compound  symmetry  theory  remark  mixing energy relative to Ti<sub>2</sub>CoAl<sub>3</sub> and Ti<sub>2</sub>CoGa<sub>3</sub> in the P4/mmm structure [meV/atom]
Ti4Co2Al3Ga3  I4/mmm  SOGGA  doubtful  -2.311